CaRh2Si2 in I4/mmm by DFT (r2SCAN) → density of states within about 0.2 eV of the Fermi level 0.288 states/eV per atom
ZnCu2Ge in Fm-3m by DFT-PBEsol → density of states within about 0.2 eV of the Fermi level 0.321 states/eV per atom, mean Fermi velocity 8.648 10⁵ m/s